gas-phase dissociation SbEt3 → SbEt2 + C2H5 by r2SCAN-D4//ωB97X-D3(BJ) (remark: not checked against measurements) => energy required to break the bond at T = 0 K 2.12 eV
N atom loss from gaseous HN<sub>3</sub> to form N<sub>2</sub>H, parent molecule: hydrazoic acid by PBE0-D3(BJ)//ωB97X-D3(BJ) (remark: not checked against measurements) => energy required to break the bond at T = 0 K 4.57 eV
cleavage of the Ni(CO)(NH<sub>3</sub>)–CO bond in gas-phase Ni(CO)<sub>2</sub>(NH<sub>3</sub>) by r2SCAN-D4//ωB97X-D3(BJ) (remark: not checked against measurements) => energy required to break the bond at T = 0 K 1.56 eV
gas-phase dissociation GaMe2(acac) → GaMe2 + acac, acac: acetylacetonato by PBE0-D3(BJ)//ωB97X-D3(BJ) (remark: not checked against measurements) => energy required to break the bond at T = 0 K 4.57 eV
gas-phase dissociation GeMe3(OtBu) → GeMe3 + OtBu by ωB97M-V//ωB97X-D3(BJ) (remark: not checked against measurements) => energy required to break the bond at T = 0 K 4.02 eV
cleavage of the NbO–NH<sub>2</sub> bond in gas-phase NbO(NH<sub>2</sub>) by r2SCAN-D4//ωB97X-D3(BJ) (remark: not checked against measurements) => energy required to break the bond at T = 0 K 3.55 eV
Cl atom loss from gaseous ZrCl(NH<sub>2</sub>)<sub>3</sub> to form Zr(NH<sub>2</sub>)<sub>3</sub> by ωB97M-V//ωB97X-D3(BJ) (remark: not checked against measurements) => energy required to break the bond at T = 0 K 5.25 eV
H atom loss from gaseous TaH<sub>2</sub>Cl to form TaHCl by r2SCAN-D4//ωB97X-D3(BJ) (remark: not checked against measurements; a ground state's spin is unsure) => energy required to break the bond at T = 0 K 3.20 eV
gas-phase atomization of CaI to Ca + I by CCSD(T)//ωB97X-D3(BJ) (remark: not checked against measurements) => energy required to break the bond at T = 0 K 2.67 eV
the gas-phase dissociation AsF2Br → AsF2 + Br by r2SCAN-D4//ωB97X-D3(BJ) (remark: not checked against measurements) => energy required to break the bond at T = 0 K 2.96 eV
the gas-phase dissociation MoI3 → MoI2 + I by B2GP-PLYP-D3(BJ)//ωB97X-D3(BJ) (remark: not checked against measurements) => energy required to break the bond at T = 0 K 2.79 eV
cleavage of the WO<sub>2</sub>–OH bond in gas-phase WO<sub>2</sub>(OH) by PBE0-D3(BJ)//ωB97X-D3(BJ) (remark: not checked against measurements) => energy required to break the bond at T = 0 K 5.28 eV